* Ra<sub>2</sub>Pt<sub>2</sub>Ag (Immm): r²SCAN+rVV10 magnetic moment per atom 0.00 μB/atom
* K<sub>2</sub>PtO (P4/mmm): HSE06 magnetic moment per atom 0.00 μB/atom
* BaTb<sub>2</sub>CoO<sub>5</sub> (Immm): r2SCAN (remark: 4f moments left out) magnetic moment per atom 0.00 μB/atom
* BiOI (R-3m): r²SCAN+rVV10 magnetic moment per atom 0.00 μB/atom
* Mg7H10F4 (C2/m): HSE06 magnetic moment per atom 0.00 μB/atom
* La<sub>3</sub>Si<sub>2</sub>I<sub>2</sub> (Immm): r²SCAN+rVV10 magnetic moment per atom 0.00 μB/atom
* Na4SbH (Cmc21): r2SCAN magnetic moment per atom 0.00 μB/atom
* SrCu<sub>2</sub>O<sub>3</sub> (Pmmm): rev-vdW-DF2 magnetic moment per atom 0.00 μB/atom